DFT results

Compound & System & Method & Remark & Result \\
\hline
lone Mo adatom on an Mn-doped Mo(110) surface (1/4 of top-layer sites substituted) & - & GGA-PBEsol & not checked against measurements; the added element's arrangement is assumed & adatom migration barrier for hopping in the most favorable direction 1.106 eV; barrier for replacement of a surface-layer atom by the adatom (exchange process) 1.282 eV \\
reaction Ir(EtCp)(cod)* → Ir(cyclo[C(CHCH3)CHCHCHCH])(cod)* + H* on Ir(111) precovered with 0.6 (EtCp) per nm² & 1.61 nm² cell, cod: 1,5-cyclooctadiene & harmonic transition-state theory on r2SCAN+rVV10//rev-vdW-DF2 & the same calculation in rev-vdW-DF2 missed its lab check on clean surfaces' barriers; any barrier to entering the layer is left out; may be too fast, as any rise to the separated fragments isn't counted & base-10 logarithm of the reaction probability per incident gas molecule at 300 °C, if not blocked by the layer 0.0 \\
hydroxyl-covered monoclinic HfO$_2$(001) with a bridging OH density of 7.6 × 10¹⁴ cm⁻² & surface O atom (bonded to 2 Hf, and to Ta of the adsorbate; 0.1 Å above the adsorbate-free surface's top heavy atom; one of 2 alike) beside the adsorbed product of the step O-H* + TaCl5 → O-TaCl4* + HCl, θ = 0.95 nm⁻² & r2SCAN+rVV10 & the product may have lower forms & smallest bonded O–Hf distance 2.24 Å; length of the longest oxygen–hafnium bond 2.25 Å; bond length between surface O and adsorbate Ta 1.90 Å \\
In-Ga-Zn oxide (amorphous, 1:3:2 metal atomic ratio) & O atom (bonded to 2 Ga and 1 Zn; 3.00 Å from the defect) at interstitial H (charge -1; as H on metal; nearest metals In at 1.8 Å, Ga at 2.7 Å, Ga at 2.7 Å, Zn at 2.8 Å and Zn at 2.9 Å) & r2SCAN meta-GGA & not checked against measurements; a learned potential made the glass; usually not the lowest form at this charge; without the cell's charged background, about 0.2 eV higher per unit of positive charge; with the core hole its sign may differ & initial-state O 1s core-level shift (CLS) from the mean O binding energy in the defect-free film -0.18 eV; initial-state O 1s core-level shift (CLS) from the same atom's binding energy in the pristine structure -0.02 eV \\
amorphous In-Ga-Zn oxide (In:Ga:Zn = 1:1:2) & Zn atom (bonded to 5 O; to 4 O without the defect; 2.05 Å from the defect) at an O vacancy (charge +2; the missing O was bonded to 1 In and 3 Zn; nearest metals Zn at 2.0 Å, Zn at 2.0 Å, Zn at 2.3 Å, In at 2.4 Å and In at 3.3 Å) & r2SCAN meta-GGA & such values missed their lab check; a learned potential made the glass; includes a lasting rearrangement of the glass; the sign means little, as η is near 1 & electric quadrupole interaction constant C_Q(⁶⁷Zn) -14.5 MHz; EFG asymmetry parameter η 0.99 \\
hydroxylated α-Al2O3(0001), with 15.3 bridging OH per nm² & reaction O-H* + HfI4 → O-HfI3* + HI (first ligand exchange), 1.37 nm² cell & rev-vdW-DF2//r2SCAN+rVV10 & r2SCAN+rVV10 missed its lab check on barriers; a lower path may exist & ΔE$_{TS}$ with reactants at infinite separation as reference -0.94 eV; ΔE‡_rev (adsorbed products) 0.80 eV \\
Y,Si-codoped m-ZrO$_2$ (P21/c), 6.25% Y and 3.12% Si per cation site, compensating V_O on 1.56% of O sites & zero stress, one Zr$_{29}$Y$_2$SiO$_{63}$ special quasirandom structure (SQS) & GGA-PBEsol & not checked against measurements & total energy difference with respect to the polar Pca2_1 polymorph -38.7 meV per formula unit \\
dissociation of Ta(NH)Br$_2$* into Ta(NH)Br* and Br* on N-terminated ε-TaN(10$\bar{1}$1) & - & RPBE//rev-vdW-DF2 & this method puts whole depositions too far uphill & surface reaction energy ΔE, each adsorbate in its own cell -0.28 eV \\